formula  space group  case  method  remark  result
Ca2AgO6I  Fm-3m  -  HSE06  -  calculated direct gap E_g,dir 0.409 eV
Ga5AlN6  P3m1  +0.5% uniaxial strain along [11-20]  PBEsol  -  average volume per atom 11.2 Å³/atom
Ti4GaAl3  Pmmm  -  MACE-MPA-0 (machine-learned potential)  -  Hill-averaged shear modulus G_H 71.09 GPa; aggregate Young's modulus Y (VRH) 179.1 GPa
rubidium lanthanum tantalate (RbLaTa2O7)  P4/mmm  -  r²SCAN  -  average volume per atom 15.4 Å³/atom
NbVN2  P-6  +1.5% (0001) biaxial strain  PBEsol  -  average volume per atom 9.8 Å³/atom
Pd3Cu3Sb2  Pmm2  on the lattice of Ag3Cu3Sb2  PBE  -  DOS within ~0.2 eV of E_F 0.433 states/eV per atom
TiSiC2  R3m  +0.8% uniaxial strain along [0001]  PBEsol  -  lowest optical phonon frequency at Γ (imaginary shown as negative) 163.1 cm-1
H2TaNbO6  R-3  -  r2SCAN+rVV10  -  calculated bandgap energy 2.55 eV
GeSi3O8  Cmmm  +2.4% (001) biaxial strain  SevenNet-0 (machine-learned potential)  -  average volume per atom 8.7 Å³/atom
B2 WMo  -  +0.75% (001) biaxial strain  EAM (force field)  -  lowest optical phonon frequency at Γ (imaginary shown as negative) 189.8 cm-1
CrCo2Al  Fm-3m  +2.4% (001) biaxial strain  LDA  -  DOS within ~0.2 eV of E_F 1.030 states/eV per atom; ⟨v_F⟩ 1.225 10⁵ m/s; spin polarization ratio near the Fermi energy 97.47 %; maximum atom-resolved spin moment 1.635 μB
Ge2TeSe  Pmc2_1  -  vdW-DF-cx  doubtful: it includes the strain energy of another functional's geometry  formation enthalpy -0.14 eV per atom